BEEF-vdW, on RPBE's structures gives the (104) surface of IrCu2Zn (P4/nmm) (slab: large) a BEEF-vdW oxygen adsorption energy E_ads of 0.42 eV, an adsorption energy ΔE_ads of CO calculated with the BEEF-vdW functional of -1.89 eV and a BEEF-vdW adsorption energy difference E_ads(O) − E_ads(CO) of 2.31 eV.